MgPt2Zn (P4/mmm)
functional: r²SCAN
states at the Fermi level: 0.22 per eV per atom